DFT results

compound & case & method & remark & highest-frequency H vibrational mode (harmonic) [cm⁻¹] & net charge on H by Bader partitioning [e] \\
\hline
H_i in amorphous InGaZnO$_{4}$ & one H–Zn bond (1.59 Å) and one H–In bond (2.15 Å), first O neighbour of H at 2.61 Å, defect in the -1 charge state & DFT (r2SCAN) & a learned potential made the glass; this method's wavenumbers just missed their lab check & 1652 & -0.42 \\